LAK predicts that O vacancy in monoclinic HfO₂(010) stack with TiN(001) electrodes and 3.7 extra O per nm² (in monoclinic HfO₂, 9.6 Å from the outermost electrode layer at interface 1, site with 4 Hf nearest neighbours, areal density 9.4×10¹³ cm⁻²) (remark: one site in one model; includes a wider rearrangement of the stack; not checked against measurements) has a formation energy at the Fermi energy of the electrode, using the O₂ molecule as the chemical potential reference of 6.66 eV, a ΔE_scav for this O taking an inner N site of the electrode, with the N displaced towards or into the interface, negative if favorable of 7.93 eV, an energy to transfer this site's O onto an already vacant N site of the electrode (negative if energetically favourable) of 2.47 eV and an O transfer energy from this site to the nearer interface (negative = favourable) of 4.38 eV.
HSE06 ΔSCF on r2SCAN+rVV10 geometries gives a C atom (in CH3; bonded to 3 H, and to Si of the surface) of reacted CH4 (split into CH3 (on Si) and H (on N)) on bare β-Si3N4(0001) (coverage 0.67 per nm²) (remark: its lab check passed, but had no case like this; the surface is metastable, as it has a lower form; other products may be lower) an E_B(C 1s) (adsorbate-free surface E_vac = 0, calibrated to one experimental line) of 289.08 eV.
HSE06 predicts that Hf_S in free-standing monolayer 2H-WS₂ (remark: not checked against measurements) has a formation energy when neutral (from hcp Hf and α-S) of 3.30 eV.
ωB97M-V/SMD//B3LYP-D4 gives Si–Si bond breaking by NH₃ attack on Si(OH)₃-SiH₃ in water (cluster model for Si) (associative attack at 1 molar etchant, with 3 more water molecules included explicitly) (remark: this method missed its lab check) a G_rel of the reactant complex (RC) at 25 °C, with the infinitely separated reactants set to zero of 11.7 kJ mol⁻¹, a ΔG of TS1 for Si-N bond formation at 25 °C with respect to the separate reactants of 48.5 kJ mol⁻¹, a relative Gibbs energy of intermediate 1 (adduct, 25 °C, separated reactants = 0) of 46.3 kJ mol⁻¹, a ΔG_TS2 (Si-Si breaking, T = 25 °C, relative to the free reactants) of 95.0 kJ mol⁻¹, a free energy of intermediate 2, with the bond cleaved and a new group on the centre, relative to the isolated reactants at 25 °C of 76.2 kJ mol⁻¹ and a free energy of the third activated complex (H transfer) relative to the sum of the individual reactant free energies at 25 °C of 78.1 kJ mol⁻¹.
TASK on r2SCAN geometries predicts that bulk SiGe (F-43m) in which 0.926% of the germanium sites are occupied by boron (impurity density 2.2×10²⁰ cm⁻³) (ordered alloy, periodic dopants in charge state q = 0, undoped lattice parameters from r2SCAN, w/o SOC) (remark: not checked against measurements) has an energy shift of the top of the valence band on doping, with the cores of the host atoms lined up of 0.024 eV, a remaining spectral weight at the top of the valence band of 100 %, a VBM weight on B of 0.6 %, a doping-induced conduction band edge shift (aligned at the host cores) of 0.014 eV, a CBM spectral weight of 99 % and a fraction of the conduction band edge state on boron of 0.1 %.
r2SCAN gives an In atom (neighbours O at 2.03, 2.17, 2.25 and 2.33 Å; nearest metal In at 2.99 Å; 2.25 Å from the defect) with the most spin in its sphere at an O vacancy holding one H (charge 0; as H on metal; the missing O was bonded to 2 In and 2 Zn; nearest metals In at 1.8 Å, In at 2.2 Å, Zn at 2.3 Å, Zn at 2.5 Å and Ga at 4.0 Å) in low-density a-InGaZnO₄ (ρ = 5.24 g/cm³) (remark: not checked against measurements; a learned potential made the glass; this method's Ga and In couplings were 30 to 70% too small in two measured radicals; the isotropic part lacks core polarization; this form is never the stable one in HSE06) a ¹¹⁵In hyperfine tensor average (A_xx + A_yy + A_zz)/3 of 4103 MHz, a principal ¹¹⁵In hyperfine coupling constant of least magnitude of 4029 MHz, a middle eigenvalue of the In-115 hyperfine matrix (ordered by magnitude) of 4038 MHz and a ¹¹⁵In HFCC (largest-magnitude principal component) of 4241 MHz.
HSE06//r2SCAN+rVV10 gives the removal of one surface atom as HfF4(g) on initially clean amorphous HfO₂ with 7.5 O atoms per nm² each replaced by 2 F (1.20 nm² slab cell) (remark: not checked against measurements; a rebuilt layer, which a real surface needn't reach; an upper bound; one patch of a glass that a learned potential made; the slab may be too thin) a removal energy at the easiest site found, with any ligands taken from the surface of 2.28 eV.
ωB97M-V/SMD//B3LYP-D4 with no outer waters gives aqueous [Ti(C2O4)(OH)(H2O)3]⁺ (distorted octahedral, singlet, ligand bound by 2 carboxyl O; ligand, in any protonation state: oxalate) an IAO net charge q(Ti) of 1.56 e, an intrinsic atomic orbital charge on the oxalate ligand of -1.10 e, a net IAO charge on coordinated hydroxide of -0.17 e, a ⟨q_IAO⟩ of the H₂O ligands of 0.24 e and a max q_IAO(H) of 0.460 e.
harmonic transition-state theory on r2SCAN+rVV10//rev-vdW-DF2 gives Cl abstraction from Cp2ScCl* by Al(CH₃)₃* yielding Cp2Sc* and Al(CH₃)₃Cl* on the Al/Sc termination of Al₃Sc(111) (remark: the same calculation in rev-vdW-DF2 missed its lab check on barriers; a lower path, on which other bonds change too, may exist; only an estimate, as no saddle converged) a log10 of the site-normalized forward rate constant in s⁻¹ at unit coverages, 200 °C of 5.5, a log10 of the site-normalized forward rate constant in s⁻¹ at unit coverages, 300 °C of 6.8 and a log10 of the site-normalized forward rate constant in s⁻¹ at unit coverages, 400 °C of 7.7.
RPBE gives O solute atom in the Σ9 (221)/[1-10] symmetric tilt GB of face-centred cubic Ir (one segregated atom for every 0.89 nm² of boundary) (remark: the same calculation in r2SCAN missed its lab check) a ΔE_seg for the most stable segregation site, bulk Ir substitutional reference (negative = attractive) of -0.86 eV.
r2SCAN+rVV10 predicts that Co single atom + V_S(top) + V_S(bottom), nearest pair, in free-standing 1T-ZrS₂ monolayer (TS for passing through the sheet) has a distance of the atom from the monolayer mid-plane of 0.43 Å, a net atomic charge of Co from Bader analysis of -0.51 e, a Hirshfeld moment on Co of 1.29 μ_B, a total spin moment of the cell of 1 μ_B, a distance of closest approach between Co and Zr atoms of 2.31 Å and a distance of closest approach between Co and S atoms of 2.40 Å.
r2SCAN+rVV10 gives w-GaN:La with La at 16.7% of cation sites ((0001) growth plane, +1% biaxial strain, disorder represented by a single quasi-random Ga₄₀La₈N₄₈ supercell) an effective coordination of Ga atoms of 3.9, an average first-shell bond length of Ga of 1.974 Å, an effective coordination of La atoms of 4.1, an average first-shell bond length of La of 2.358 Å, an effective coordination of N atoms of 3.5 and an average first-shell bond length of N of 1.987 Å.
G0W0@r2SCAN + r2SCAN relaxation energies predicts that a P atom occupying an O lattice site (PO) in α-quartz SiO₂ (#154) (remark: the host's gap may be too narrow; not converged with the cell's size; not checked against measurements) has a (0/-1) acceptor level above the valence band of 6.13 eV.
r2SCAN ΔSCF predicts that a Zn atom (neighbours O at 1.92, 1.97, 1.98 and 2.17 Å; nearest metal In at 2.91 Å) in amorphous In-Ga-Zn oxide (In:Ga:Zn = 5:1:3) (defect-free, quenched sample 4) (remark: not checked against measurements; a learned potential made the glass) has a Zn 2p BE shift vs. mean Zn BE of the defect-free film of 0.57 eV.
harmonic transition-state theory on rev-vdW-DF2 gives the dissociation of adsorbed HCN into adsorbed CH and N on Si/Ti-terminated C54 TiSi₂(131) (a < b < c setting) (remark: this method missed its lab check on barriers) a log10 of the site-normalized backward rate constant in s⁻¹ at unit coverages, 300 °C of -2.3 and a log10 of the fraction of gas-phase collisions with the surface that lead to reaction at 300 °C of 0.0.
HISS gives an O vacancy near the interface of HfO₂ on SiO₂ on Si(001) (0.8 Å into the amorphous SiO2 from interface 3, the second interface of SiO2 with HfO2, total charge +1, reaction: H in the O vacancy → the vacancy + H on a nearby anion) (remark: one path at one site in one model; not checked against measurements) an E_a,fwd of 2.15 eV.
PBEsol ΔSCF on r2SCAN+rVV10 geometries predicts that a Br atom (bonded to Si, and to Ru of the surface; one of 2 alike) of intact adsorbed SiBr4 on bare RuAl(110) (coverage 1.00 per nm²) (remark: its lab check passed, but had no case like this; at best metastable, as a reacted form is lower) has a Br 3d5/2 BE (vs. E_F, one-point calibration to experiment) of 70.38 eV.
ωB97M-V//ωB97X-D3(BJ) predicts that the gas-phase dissociation HfCl3(NHMe)⁻ → HfCl2(NHMe)⁻ + Cl (remark: not checked against measurements) has a ΔE_diss(0 K) of 5.08 eV.
RPBE predicts that a single Al vacancy at the Al-terminated C2/m-Al₈Mo₃(001) surface (ideal cleavage, energetically preferred termination, indexed in the cell with β = 101°) (remark: not checked against measurements; uses lower magnetic states in which it wasn't relaxed) has an effective formation energy at 300 °C relative to the stoichiometric bulk crystal of 0.32 eV.
RPBE predicts that Ta (Im-3m) (under a constant hydrostatic pressure of 4 GPa, in shear on (112) along [-1-11], other stresses relaxed, stress and strain counted from the hydrostatic state) (remark: not checked against measurements; in r2SCAN an instability sets in before the peak) has a theoretical strength in shear τ_th (first local maximum of the Cauchy stress) of 6.42 GPa and an engineering shear strain at peak shear stress of 19.3 %.
PBE0-D3(BJ)/SMD//B3LYP-D4 gives the aqueous cleavage of the Si-C bond of Si(OH)2F-CH2SiH3 (a cluster model of SiC or SiCO) by OH⁻ (3 further explicit waters, etchant at 1 mol/L, associative path) (remark: this method missed its lab check) a Δ‡G at 25 °C (greatest increase from the reactants or any preceding local minimum) of 116.3 kJ mol⁻¹ and a lg(k/s⁻¹) per bond from Eyring theory at 25 °C and c(etchant) = 1 mol/L of -7.6.
B2GP-PLYP-D3(BJ)//ωB97X-D3(BJ) gives the gas-phase dissociative electron attachment e⁻ + Ta(OH)4 → Ta(OH)3⁻ + OH (remark: not checked against measurements; spin-contaminated) a thermochemical threshold at 0 K of 4.51 eV.
LAK predicts that CuScGe (#189) (at the r2SCAN equilibrium geometry) has a ballistic-limit conductance per cross-sectional area, current crossing the (0001) plane of 0.190 ×10¹⁵ S/m², a ballistic-limit conductance per cross-sectional area, current crossing the (10-10) plane of 0.107 ×10¹⁵ S/m², a ballistic-limit conductance per cross-sectional area, current crossing the (11-20) plane of 0.104 ×10¹⁵ S/m² and a ballistic-limit conductance per cross-sectional area, current crossing the (10-11) plane of 0.169 ×10¹⁵ S/m².
optB88-vdW//rev-vdW-DF2 predicts that the splitting of surface-bound AlCl into adsorbed aluminum and chlorine atoms on Rh(211) (remark: the same calculation in rev-vdW-DF2 missed its lab check) has an activation energy from the adsorbed reactant of 0.44 eV and an apparent activation energy relative to the gas-phase reactant of -3.52 eV.
PBEsol ΔSCF on r2SCAN+rVV10 geometries predicts that a C atom (in C6H6N; bonded to H and 2 C, and to Zr of the surface) of the adsorbed product of the step OH* + aniline → NHPh* + H2O on ZrO₂(-111) (monoclinic, hydroxylated, bridging OH at 4.5 nm⁻²) (at a coverage of 0.75/nm²) (remark: its lab check passed, but had no case like this; the product may have lower forms) has an E_B(C 1s) (adsorbate-free surface E_vac = 0, calibrated to one experimental line) of 288.56 eV.
PBEsol (partly with r2SCAN force constants) + T-matrix and Boltzmann transport gives a W atom occupying a C lattice site (WC) in 3C-SiC (#216) (q = +4, W relaxed off-site to a vacancy–interstitial-like geometry, no electron–phonon scattering, defect density 1e20 cm⁻³, T = 300 K, relaxation time approximation) (remark: the same calculation in r2SCAN missed its lab check on dopants that give free carriers; the defect's scattering is probably a little low; may not be converged in the phonon mesh) a phonon frequency at 50% thermal conductivity accumulation of 1.8 THz and a phonon mean free path at 50% cumulative thermal conductivity of 890 nm.
r2SCAN + Boltzmann transport gives N deposited randomly on bcc Mo(211) to an areal density of 8.2 atoms nm⁻² and annealed (sample-averaged (N = 2), 146 Å² surface area per cell) (remark: this method missed its lab check) a degree of diffuse electron scattering, 1 - p (0 when purely specular) of 0.756, a ⟨Δρ·d⟩ per surface, average over current directions, thick film of 8.68 μΩ cm nm, a Δρ·d per surface, thick-film limit, I ∥ [1-1-1] of 7.66 μΩ cm nm and a Δρ·d per surface, thick-film limit, I ∥ [01-1] of 9.69 μΩ cm nm.
CCSD(T)//PBE0-D3(BJ) gives the gas-phase reaction MgCl(OSiMe3) → MgCl + OSiMe3 (remark: not checked against measurements) a bond dissociation enthalpy (BDE) at 298 K of 489.6 kJ mol⁻¹.
r2SCAN+rVV10 predicts that one N2 molecule in Al₂SiO₅ (amorphous) (solute at rest in its lowest-energy site in one amorphous cell, centred 2.6 Å from the nearest atom of the solute-free host, minimum solute–host separation r(N–O) = 2.67 Å) (remark: a learned potential made the glass) has an ω_harm of the guest (highest mode, fixed host) of 2480 1/cm, a harmonic wavenumber ν̃ of the 2nd highest guest mode in a rigid glass matrix of 240 1/cm, a 3rd highest harmonic eigenfrequency of the guest with the glass immobilised of 210 1/cm, a rigid-host harmonic frequency ω of guest mode 4 (in descending order of frequency) of 130 1/cm, a rigid-host harmonic frequency ω of guest mode 5 (in descending order of frequency) of 120 1/cm and a rigid-host harmonic frequency ω of guest mode 6 (in descending order of frequency) of 90 1/cm.
HSE06 (relaxed in HSE06) predicts that oxygen vacancy in 4:2:3 amorphous In-Ga-Zn oxide (In:Ga:Zn cation ratio) (168-atom cell, configuration 3, Fermi energy at the conduction band edge, ½O₂ reference) (remark: a learned potential made the glass; not checked against measurements; corrected for the glass's own relaxation) has a ΔE_f of the most stable configuration among the sites, q = +2 of 1.70 eV.
r2SCAN predicts that w-GaN:Sc with Sc at 37.5% of cation sites (fully relaxed, single Ga₃₀Sc₁₈N₄₈ SQS, single domain) (remark: the same calculation in r2SCAN+rVV10 missed its lab check) has a piezoelectric tensor component d33 of 13.9 pm/V, a piezoelectric tensor component d31 of -5.4 pm/V, a piezoelectric tensor component d15 of -3.0 pm/V and a d33,f of a substrate-clamped film along the c axis of 7.83 pm/V.
ωB97M-V/SMD//B3LYP-D4 with 12 explicit outer waters predicts that aqueous [CeCl(H2O)7]²⁺ (dodecahedral, doublet) has a sum of IAO charges on the outer-shell water molecules of 0.54 e.